First-principles data

DFT-LDA predicts that a two-dimensional crystal of ZnYPS [R-3m, no. 166] (1-layer) (remark: doubtful: it includes the strain energy of another functional's geometry) has a ΔE_f of -1.20 eV/atom.

HSE gives Mo substituting for Zr in Zr2V3Al [R-3m] (12.5% Mo) an average DOS within approximately ±0.4 eV of the Fermi level of 1.017 states/eV per atom.

r²SCAN predicts that Zn replacing Si in SiO2 [P6322, no. 182] (1/12 substitution) has a net magnetic moment of the simulation cell (spin only) of 2 μB and a maximum site-projected spin moment of 0.364 μB.

PBEsol+DMFT predicts that F replacing O (next to 3 Ir) in Ir3TiO8 [R-3, no. 148] (1/16 substitution) has a largest long-lived d-shell local moment in the paramagnetic state of 0.022 μB and a maximum equal-time d-shell moment of 1.153 μB.